First-principles data

[RPBE] stishovite (SiO2) [P4_2/mnm, tetragonal], neutral Si vacancy (V_Si), supercell of 24 atoms, under silicon-rich conditions (remark: doubtful: it includes the strain energy of another functional's geometry): formation energy = 12.95 eV
[SevenNet-l3i5+D3(BJ) (machine-learned potential)] Mg2H2O3 [P-3m1], neutral H vacancy, 28-atom cell, from the pure elements: formation energy = 2.82 eV
[MACE-MPA-0 (machine-learned potential)] Mg3ZnO4 [Pm], neutral O vacancy (site 3 of 4), 32-atom cell, from the pure elements: formation energy = 6.76 eV
[DFT (LDA)] CuSb2AlTe5 [P3m1], neutral Te vacancy (site 1 of 5), 36-atom cell, from the pure elements (remark: doubtful: it includes the strain energy of another functional's geometry): formation energy = 2.45 eV
[SCAN] K2TaNbO6 [Fm-3m], neutral Ta vacancy, 40-atom cell, from the pure elements (remark: doubtful: it includes the strain energy of another functional's geometry): formation energy = 18.72 eV
[DFT-PBEsol] WMoCSi [P3m1], neutral Si vacancy, 36-atom cell, from the pure elements: formation energy = 1.70 eV
[DFT-PBEsol] TaCr2 [P6_3/mmc, hexagonal], neutral Cr vacancy (V_Cr) (site 1 of 2), supercell of 36 atoms, under tantalum-rich conditions: formation energy = 2.91 eV
[PET-MAD-S 1.6 (machine-learned potential)] TaMoSe4, neutral Ta vacancy (V_Ta) in a sheet, relative to the pure elements, supercell of 36 atoms: formation energy = 5.88 eV